Calculated properties

When O$_2$ adsorbed on germanium (100)-(2×1) with one OH and one H on every dimer, the OH groups lined up on the same side of the row (molecular adsorption, coverage 0.78 nm⁻²) is calculated with ωB97M-V//r²SCAN+rVV10 (remark: not checked against measurements; at best metastable, as a reacted form is lower in r2SCAN+rVV10; a bond of the surface opens), the adsorption energy (negative if bound) is -0.64 eV.